crystal; symmetry; case; theory; DOS near EF (about ±0.2 eV) [states/eV per atom]
Pt₂Pd₃Ge₂Sn₃; P3m1; pressurized to 4 GPa; PBEsol; 0.448